Simulation summary

compound, space group, system, method, remark, result
w-aluminium nitride, -, "Zn-Ga pair (Zn_Al–Ga_Al), charge -1, atom: N with 2 Al at 1.84 Å, 1 Ga at 1.91 Å and 1 Zn at 2.01 Å, 1.9 Å from the defect", DFT (r2SCAN), -, ground-state q_Bader(N) -2.05 e; Δq_Bader(N) relative to the pristine bulk 0.36 e
a (111) superlattice of perovskite BaTiO3 and BaZrO3, -, "2 and 2 cation planes in turn, stress-free, space group Cm, pseudocubic axes a ≤ b ≤ c", r2SCAN+rVV10, not checked against measurements; functionals disagree on whether it's polar, average a-axis polar displacement of titanium atoms 0.033 Å; average Ti polar off-centering along b 0.033 Å; mean Ti polar displacement along the c axis 0.061 Å
4H-carborundum, -, "Si-Si pair (Si_C–Si_C), 4H polytype, charge +1, Cs symmetry, local vibrational mode: the highest of 3, in a phonon gap", DFT (r2SCAN), -, "squared amplitude of the normalized mass-weighted eigenvector on a nearby Si atom (larger value of 2 such atoms) 0.23; kinetic energy distribution (KED) fraction for the Si atom in the defect 0.23; E_kin(atom)/E_kin(mode) for Si at 2.16 Å from the defect's Si (higher ratio of 2 such atoms) 0.16; modal KE fraction (nearby Si, lower value of 2) 0.11; mode localisation by kinetic energy fraction on the more weakly participating of 2 Si neighbours 2.16 Å from the defect's Si 0.05; proportion of the vibrational mode's kinetic energy localised on one silicon atom 2.17 Å from the defect's silicon 0.04"
Co in the Σ5 (001) twist grain boundary of FCC Ir, -, Γ = 1/0.74 atoms/nm², RPBE, only its sign in r2SCAN was checked against measurements, "Rice-Wang change in cleavage work per impurity atom (negative when embrittling), impurity at its minimum-energy site on either cleaved surface 0.14 eV"
"hydroxylated (-111) surface of monoclinic HfO2 (2.3 terminal OH/nm², 2.3 bridging OH/nm², 2.3 H2O/nm²)", -, "reacted Sn(NMe2)4 (turned into C8H25N4Sn (with H from the slab, on Hf and O)), surface coverage 0.76 nm⁻²", r2SCAN on r2SCAN+rVV10 geometries, other products may be lower, adsorption-induced vacuum level shift ΔE_vac (relative to the surface without adsorbate) -0.35 eV
bare Co(0001) surface, -, "band of the skeletal bend at C bonded to two C, Co and N (the 3rd highest in wavenumber of 3 such; one mode per cell) at the reacting site after the step aniline → NHPh* + H* (aniline dissociates at a bond to H), A_cell = 0.8 nm²", rev-vdW-DF2, not checked against measurements; the product may have lower forms, infrared band strength per cell for out-of-plane polarisation 0.7 km/mol
hexagonal Si (elemental silicon), "P6_3/mmc, #194", "substitutional N on the Si site at the I3 (T2) (0001) stacking fault, charge state +1, relative to its bulk site", HSE06 on r2SCAN geometries (VASP), not checked against measurements, "relative energy of the site with local hexagonal stacking at a distance of 1.2 Å from the middle of the fault -0.026 eV; E_seg (cubic stacking, 2.0 Å from the fault midplane) -0.018 eV; E_seg (cubic stacking, 4.3 Å from the fault midplane) -0.020 eV"
InSb (F-43m) with Si on 1.56% of the In sites (2.3×10²⁰ cm⁻³), -, "periodic array of neutral dopants, at the undoped r2SCAN+rVV10 lattice, no spin-orbit coupling", TASK on r2SCAN geometries, not checked against measurements, "VBM shift upon doping, with host-core alignment -0.024 eV; unfolded spectral weight of the valence band maximum 99 %; projection of the VBM state onto Si 0.1 %; change in CBM energy due to doping, with the host atom cores as reference -0.095 eV; conduction-band-edge spectral weight after doping 93 %; Si contribution to the conduction band minimum 2.1 %"